Computed values

Au1 Co3 N1 [P-4m2] / vdW-DF-C09 (remark: not the ground state) / density of states within about 0.4 eV of the Fermi level 1.619 states/eV per atom / largest spin moment on one atom 1.150 μB
V4Mn5O12 [C2/c] / DFT (PBEsol) / formation energy -1.9 eV/atom
gamma-Si3N4 [Fd-3m], +1.6% uniaxial strain along [110] / HSE06 hybrid DFT / electron effective mass 0.37 m_e [observed: Si3N4 (amorphous): electron mass = 0.5 m_e (film, approximate value)]
ZrPdPtTl [F-43m] / SevenNet-0 (machine-learned potential) (remark: without LO-TO splitting) / highest zone-center phonon 111 cm-1
cubic Pt3Al / v2-sregTM / density of states within about 0.2 eV of the Fermi level 0.677 states/eV per atom / mean Fermi velocity 3.822 10⁵ m/s
Ga4 Mn2 Sc1 [I4/mmm] / MACE-MPA-0 (machine-learned potential) / elastic constant C44 44.63 GPa / Poisson's ratio (Hill average) 0.215 / longitudinal speed of sound in a polycrystal 4.814 km/s / transverse speed of sound in a polycrystal 2.901 km/s / elastic Debye temperature 383.9 K
Al1 Pb1 Sb1 [P-3m1] / r²SCAN+rVV10 / computed band gap 0.0 eV
ordered Mg0.5Cd0.5InCl3 [R3] / r2SCAN meta-GGA (remark: without LO-TO splitting) / highest zone-center phonon 292 cm-1
K1 O7 V2 Y1 [P4/mmm] / r2SCAN meta-GGA / largest spin moment on one atom 0.000 μB
Cr1 Pd3 [I4/mmm], at 5 gigapascals / LAK / density of states within about 0.2 eV of the Fermi level 1.145 states/eV per atom / spin polarisation near the Fermi level 65.29 % / largest spin moment on one atom 3.468 μB
C16H4F6As2S2 [P-1] / HSE06+D3 / computed smallest direct gap 2.154 eV
Hf3InP [Cmcm], +0.8% uniaxial strain along [010] / r2SCAN meta-GGA / lattice constant a 3.574 Å / lattice constant b 11.95 Å / lattice constant c 9.726 Å / density 10.89 g/cm³ / mean distance to the nearest neighbour 2.592 Å / shortest distance from Hf to its first shell of neighbours 2.477 Å
Sr4Ir4Ga2SiGe [I4mm] / DFT (PBEsol) / volume 23 Å³/atom
Cu4Cd2HfSnS8 [Amm2], -1.6% uniaxial strain along [100] / HSE06 hybrid DFT / lattice constant a 7.832 Å / lattice constant b 7.959 Å / lattice constant c 10.97 Å / density 5.015 g/cm³ / mean distance to the nearest neighbour 2.372 Å / shortest distance from Hf to its first shell of neighbours 2.391 Å
C10H5FN2 [P-1], at 1.5 gigapascals / HSE06+D3(BJ) (remark: doubtful: the cell isn't fully relaxed) / lowest optical phonon at the zone centre (negative if imaginary) 53.56 cm⁻¹
Mn2CdGa [P4/mmm] / DFT (PBEsol) / lowest optical phonon at the zone centre (negative if imaginary) 123.7 cm⁻¹
Na2LaYS4 [I-4m2] / DFT (PBEsol) / shear modulus (Hill average) 29.98 GPa / Young's modulus (Hill average) 75.39 GPa / elastic constant C11 136.2 GPa / elastic constant C12 29.82 GPa / elastic constant C13 25.34 GPa
C3 Nb1 Ti5 [P31m] / SCAN+rVV10 / formation energy -0.7 eV/atom
Ti3Ru2Ir [I4/mmm], +2.4% biaxial strain in the (001) plane / vdW-DF-cx / density of states within about 0.4 eV of the Fermi level 0.899 states/eV per atom
Cd2HgS2Te [Cm], at 3 GPa / HSE06 hybrid DFT / lattice constant a 14.13 Å / lattice constant b 4.259 Å / lattice constant c 5.989 Å / density 6.279 g/cm³ / mean distance to the nearest neighbour 2.558 Å / shortest distance from Hg to its first shell of neighbours 2.538 Å
Fe7Ir [I4/mmm] / r2SCAN meta-GGA / computed band gap 0.0 eV
Ba1 O6 Sc1 Ti2 [P4/mmm] / rSCAN / magnetic moment 0.1 μB/atom
PtPd3Ni2Si3 [Amm2], -0.75% biaxial strain in the (001) plane / r2SCAN meta-GGA / density of states within about 0.2 eV of the Fermi level 0.221 states/eV per atom / energy relative to the unstrained cell 1.047 meV/atom / mean in-plane stress, positive in tension -1.791 GPa
ordered Mg0.5Hg0.5S0.25Se0.75 [R3m] / DFT (PBEsol) / formation energy -0.7 eV/atom